r²SCAN gives ordered Zr<sub>0.25</sub>Ti<sub>0.75</sub>O<sub>2</sub> [Immm, #71] (ε<sub>biax</sub> = -1% in the (001) plane) a unit-cell parameter a of 6.024 Å, a b of 6.503 Å, a lattice constant c of 6.658 Å, a density ρ of 4.620 g cm⁻³, a mean distance to the closest neighbouring atom of 1.954 Å and a shortest bond length from Zr to its first coordination sphere of 2.066 Å.

HSE06@PBE gives Al<sub>2</sub>YLuO<sub>6</sub> [Fm-3m, #225] a calculated minimum direct band gap of 4.807 eV.

PET-OMAD-S (machine-learned potential) predicts that HgCd<sub>2</sub>S<sub>2</sub>Se [Imm2, #44] has a cell volume per atom of 26.0 Å3/atom.

GLLB-SC predicts that InLiPI [R3m, #160] (remark: doubtful) has a hole eff. mass (directional harmonic avg.) of 0.405 m0.

EAM (force field) gives Pt3NiCu8 [Pmmm] (+1.5% uniaxial strain along [100], other dimensions held) a strain energy of 1.619 meV per atom and a σ<sub>uniaxial</sub> (tensile > 0) of 2.857 GPa.

PET-OMAD-S (machine-learned potential) gives SnCs<sub>2</sub>Br<sub>2</sub>I<sub>4</sub> [Imm2, #44] a cell volume per atom of 40.7 Å3/atom.

HSE06@PBE gives SnS<sub>2</sub> [I-42d, #122] (ε<sub>biax</sub> = -4.5% in the (100) plane) a calculated minimum direct band gap of 2.423 eV. Measurements on unstrained SnS2 (CdI2 type (C6), P-3m1) find a smallest direct gap of 2.88 eV (direct transition, optical absorption).

r²SCAN gives ordered Sc<sub>0.5</sub>Ga<sub>0.5</sub>N [R3m, #160] a calculated minimum direct band gap of 2.635 eV.

B3LYP gives Sn<sub>3</sub>S<sub>4</sub>Se<sub>2</sub> [P-3m1, #164] (ε<sub>biax</sub> = -0.75% in the (0001) plane) a calculated minimum direct band gap of 2.268 eV.

GFN1-xTB (tight binding) gives NbTi3C4 [R-3m] (-1% biaxial strain in the (0001) plane) a cell volume per atom of 9.3 Å3/atom.

PBE gives Ru3Te5Se [Cm] a cell volume per atom of 23.5 Å3/atom.

LDA predicts that SiGe [P3m1] (+1% uniaxial strain along [1-100]) has a unit-cell parameter a of 3.902 Å, a lattice constant c of 19.19 Å, a density ρ of 3.989 g cm⁻³, a mean distance to the closest neighbouring atom of 2.377 Å, a shortest bond length from Ge to its first coordination sphere of 2.380 Å and a maximum distance from Ge to its first-shell neighbors of 2.446 Å.